{"formula": "hydroxylated α-Al2O3(1-102), with 4.1 terminal OH and 4.1 bridging OH per nm²", "case": "etch step *Al + *OH + HF(g) + HF(g) → *Al-F + HF(g) + H2O(g) (HF turning OH into H2O, with a second HF as the proton's relay), 1.22 nm² cell", "xc": "HSE06-D3(BJ)//r2SCAN+rVV10", "remark": "the saddle covers only a later part of the step", "theoretical band gap of the thin slab at the transition state, including surface states [eV]": 6.12}
{"formula": "bare AlN(10-10)", "case": "etch step CF3I(g) → CF2 (on 1 Al) + F (on 1 Al) + I (on 1 Al), where the CF2 is held only through its F, with no bond from its C to the surface (CF3I breaking its C-I bond), 0.93 nm² cell", "xc": "HSE06-D3(BJ)//r2SCAN+rVV10", "remark": "a far lower form of the product probably exists", "theoretical electronic gap of the thin slab model with surface-bound products, counting surface states [eV]": 1.86}
{"formula": "hydroxylated m-ZrO2(001) with 7.5 bridging OH per nm²", "case": "etch step *Zr + *OH + HF(g) + H2O(g) → *Zr-F + H2O(g) + H2O(g) (HF turning OH into H2O, with H2O as the proton's relay), 1.07 nm² supercell", "xc": "HSE06-D3(BJ)//r2SCAN+rVV10", "theoretical electronic band gap of the thin slab prior to the step, with surface states included [eV]": 5.52, "position of the slab's highest filled level prior to reaction, with the vacuum level set to zero [eV]": -7.86, "lowest unoccupied level of the slab relative to the vacuum level before reaction [eV]": -2.35, "theoretical band gap of the thin slab at the transition state, including surface states [eV]": 5.49, "theoretical HOMO–LUMO gap of the thin slab after the step (including surface states, any gaseous product removed) [eV]": 5.41, "E_HOMO − E_vac of the slab (after the step, any gaseous product desorbed) [eV]": -7.87}
{"formula": "α-cristobalite SiO2(101) with a single-silanol surface concentration of 4.9 × 10¹⁴ cm⁻²", "case": "reaction B-O-H* + ZrCl4 → B-O-ZrCl3* + HCl (next cycle's ligand exchange; following O-H* + BCl3 → O-BCl2* + HCl and then O-BCl2* + H2O → O-BCl(OH)* + HCl and then O-BCl(OH)* + H2O → O-B(OH)2* + HCl; the grafted B is bonded to one O of the surface), 1.63 nm² surface cell", "xc": "HSE06-D3(BJ)//r2SCAN+rVV10", "theoretical thin-slab band gap with surface states for the starting surface [eV]": 7.70, "ε_HOMO of the starting slab relative to the vacuum level [eV]": -8.97, "slab LUMO energy relative to vacuum before the reaction step [eV]": -1.27, "theoretical thin-slab band gap including surface states at the transition state [eV]": 5.72, "theoretical HOMO–LUMO gap of the thin slab after reaction (including surface states, any gaseous by-product removed) [eV]": 5.88, "energy of the slab's highest occupied state with respect to vacuum after reaction and desorption of any gaseous byproduct [eV]": -8.82}